{"formula": "Sr-Pd-Al compound SrPd₂Al₂", "sg": "I4/mmm", "xc": "r2SCAN meta-GGA", "bulk resistivity times mean free path along the axis where the product is largest [×10⁻¹⁶ Ω m²]": 28.7}
{"formula": "Mg-Zn-Bi compound MgZnBi", "sg": "C2/m", "xc": "r2SCAN+rVV10", "bulk resistivity times mean free path along the axis where the product is largest [×10⁻¹⁶ Ω m²]": 51.3}
{"formula": "MnB", "sg": "Cmcm", "xc": "r2SCAN meta-GGA", "bulk resistivity times mean free path along the axis where the product is largest [×10⁻¹⁶ Ω m²]": 20.2, "spin polarisation of the current [%]": 25}
{"formula": "scandium rhodium antimonide (Sc₆RhSb₂)", "sg": "P-62m", "xc": "r2SCAN meta-GGA", "bulk resistivity times mean free path along the axis where the product is largest [×10⁻¹⁶ Ω m²]": 60.7, "spin polarisation of the current [%]": 42}